According to r²SCAN, a near-interface Si dangling bond with three C neighbours at nitrided SiO2 on the (0001) and (000-1) faces of 4H-SiC (0.7 Å into the 4H-SiC from interface 1, the Si face, (0001), of 4H-SiC against nitrided SiO2, total charge -1, reaction: Si-H → bare Si + H in a nearby bond) (remark: one path at one site in one model; the same calculation in HSE06 missed its lab check) has an energy of the final state relative to the neutral passivated site alone and an electron at the conduction edge of 4H-SiC of 4.34 eV.